Calculated properties

## monoclinic K6Fe2O5 (#8)
TPSS results
largest spin moment on one atom: 3.280 μB